Formula	System	Method	Remark	Result
substitutional Cl at the O site in a-InGaZnO with In:Ga:Zn = 3:1:1	on a threefold-coordinated O site with In neighbors at 2.06, 2.06 and 2.17 Å in the pristine host	HSE06	a learned potential made the glass; not checked against measurements; one site in one model; includes a lasting rearrangement of the glass	(+/-) charge transition level below the CBM -0.62 eV
gaseous NiF(dmamp)⁻	doublet, anion of: (1-dimethylamino-2-methyl-2-propoxo)fluoronickel	ωB97X-D3(BJ)	-	r(Ni-F) 1.890 Å; r(Ni-O) 1.941 Å; r(Ni-N) 2.148 Å; fluorine–nickel–nitrogen angle 102 deg; fluorine–nickel–oxygen angle 172 deg; nitrogen–nickel–oxygen angle 86 deg
a-InGaZnO4 at a low density of 5.53 g/cm³	In atom (bonded to 5 O; to 6 O without the defect; 2.45 Å from the defect) at an O vacancy holding one H (charge +1; as H on metal; the missing O was bonded to 3 In and 1 Ga; nearest metals Ga at 1.9 Å, In at 2.5 Å, In at 2.5 Å, In at 2.6 Å and Ga at 3.3 Å)	r2SCAN	not checked against measurements; a learned potential made the glass; without the cell's charged background, about 0.2 eV higher per unit of positive charge; with the core hole its sign may differ	initial-state In 1s core-level binding energy shift relative to the In average in the defect-free film 0.20 eV; In 1s binding energy shift without final-state effects, relative to the same atom in the absence of the defect 0.29 eV
(3-aminopropyl)triethoxysilane adsorbed on bare Co(0001)	non-dissociative adsorption, θ = 0.68 nm⁻²	r²SCAN+rVV10	at best metastable, as a reacted form is lower in r2SCAN+rVV10	surface deformation energy 0.28 eV; distortion energy of the adsorbate, E_dist,ads 0.31 eV; interaction energy between the deformed adsorbate and the deformed surface -2.81 eV; adsorption energy contribution from nonlocal vdW correlation -1.07 eV
O vacancy with added N near the interface of SiO2 on Si0.5Ge0.5(001) strained to Si	Si0.5Ge0.5 side of interface 1, d = 0.3 Å	r2SCAN	one site in one model; one charge is only metastable; the same calculation in HSE06 missed its lab check	0/-1 trap level above the Si0.5Ge0.5 valence band edge -0.35 eV
Ru_W in free-standing monolayer 2H-WS2	-	rev-vdW-DF2	such values missed their lab check	(2+/+) charge transition level above the VBM -0.27 eV; (2+/+) charge transition level below the CBM 2.13 eV; vacuum-aligned ε(+2/+1) -6.20 eV; (+/0) charge transition level above the VBM 0.59 eV; (+/0) charge transition level below the CBM 1.28 eV; vacuum-aligned ε(+1/0) -5.34 eV
hexagonal tantalum diboride	-	r²SCAN + Boltzmann transport with electron-phonon scattering	this method missed its lab check	ρ_ph along the a axis at 295 K 11.6 uOhm cm; phonon-limited electrical resistivity along c at 295 K 11.3 uOhm cm; phonon-limited ρ (295 K, from direction-averaged σ) 11.5 uOhm cm; λ_mfp at 295 K, from ρλ/ρ_e-ph 4.99 nm
atomic hydrogen adsorbed on ruthenium (0001) with CH2CHCHCH2 preadsorbed at 2.0 per nm²	supercell area of 1.02 nm²	RPBE//rev-vdW-DF2	the same calculation in rev-vdW-DF2 missed its lab check on clean surfaces	E_f [reference species: H2(g)] -0.43 eV; change in adsorption energy relative to the clean surface (positive = weaker binding) 0.05 eV